Computed values

According to r2SCAN+rVV10, the reaction Si-CH3 + HF → Si-F + CH4 of one molecule with one Si-CH3 bond in methyl-terminated OSG (SiCOH) with Me/Si ≈ 0.67 (Si27C18O45H54 cell) (at one 1.84 Å bond picked for a low product, with the attacked Si bonded to 3 O and 1 C, and the leaving C to 3 H and 1 Si at angles of 107°, 112° and 113° to the bond) (remark: this method missed its lab check on reaction energies; the glass is a bond-switching model) has a G(products) − G(reactants) at 25 °C with the by-product in the gas phase and each gas at 1 bar of -1.73 eV, a G(products) − G(reactants) at 400 °C with the by-product in the gas phase and each gas at 1 bar of -1.73 eV and a G(products) − G(reactants) at 900 °C with the by-product in the gas phase and each gas at 1 bar of -1.70 eV. According to rev-vdW-DF2 on r2SCAN+rVV10 geometries, one V atom on free-standing monolayer 1T-SnS2 with one S vacancy in the upper face (remark: not checked against measurements; a trap on the path costs more to leave; from below, a trap on the path costs more to leave; assumes that the spin changes freely) has an E_a for penetration of the sheet from above, from the landing site of 1.18 eV and a through-sheet diffusion barrier from below, starting at the landing site of 1.56 eV. At the r2SCAN+rVV10 level, a surface Ru atom (bonded to 9 Ru, and to Br of the adsorbate; 1.2 Å below the adsorbate-free surface's top heavy atom; one of 4 alike) beside reacted SiBr4 (split into Br2Si (on O and Ru) and 2 × Br (on Ru)) on Ru(0001) surface with a 1/4 ML p(2×2) oxygen adlayer in hcp hollow sites (coverage 0.99 per nm²) (remark: other products may be lower) shows a shortest Ru-Ru bond distance of 2.56 Å, a largest bond length d(Ru–Ru) of 2.75 Å and a r(Ru_surf–Br_ads) of 2.63 Å. According to HSE06 on r2SCAN geometries, the metal with the most spin at interstitial H (charge 0; with a neutral H atom or a hole on O) in amorphous InGaZnO4 (cooled at 3 K/ps) (remark: a learned potential made the glass; the isotropic part lacks core polarization; such forms are almost never the stable ones; some sites ionize in HSE06) has an isotropic ⁶⁷Zn hyperfine coupling (mean over 12 sites where that is Zn) of -46.0 MHz, an isotropic ⁶⁷Zn hyperfine coupling (lowest of 12 sites where that is Zn) of -73.0 MHz, an isotropic ⁶⁷Zn hyperfine coupling (highest of 12 sites where that is Zn) of -9.0 MHz and a scatter (1σ) of the isotropic ⁶⁷Zn hyperfine coupling (over 12 sites where that is Zn) of 18 MHz. According to harmonic transition-state theory on rev-vdW-DF2, the elementary step SiCl2I2* → SiClI2* + Cl* on the Si-terminated (011) surface of PtSi (axes b < a < c) (remark: this method missed its lab check on barriers; further bonds break past the saddle) has a log10 of the reactive sticking coefficient at 300 °C of -2.0. According to r2SCAN on r2SCAN+rVV10 geometries, a surface Zn atom (bonded to 3 O, and to N of the adsorbate; 1.2 Å below the adsorbate-free surface's top heavy atom) beside the adsorbed product of the step O-H* + Sn(NMe2)4 → O-Sn(NMe2)3* + HNMe2 on hydroxylated (0001) surface of wurtzite ZnO with 5.6 bridging OH groups per nm² (coverage 0.92 per nm²) (remark: the slab has an unscreened polarization field; the product may have lower forms) has an initial-state Bader charge of Zn (no core hole) of 1.25 e and a q_Bader(Zn) with the core hole (hole charge included) of 1.81 e. At the HISS level, an O vacancy near the interface of amorphous SiO2 on amorphous InGaZnO4 (model 2) (0.5 Å into the amorphous InGaZnO4 from interface 2) (remark: one site in one model; one charge is only metastable; the glass itself may hold the carrier; the defect moves or rebonds away from this site; a lower structure may be missing; the same calculation in HSE06 missed its lab check) shows a +2/0 trap level above the valence band edge of amorphous InGaZnO4 of 3.67 eV. According to rev-vdW-DF2 with HSE06 band edges, the As_W defect in 2H-WS2 (space group P6_3/mmc) (with the pure elements as reservoirs) (remark: not checked against measurements) has a defect formation energy E^f for a mid-gap Fermi level of 4.82 eV and a most stable charge state with the Fermi level at midgap of -1 e.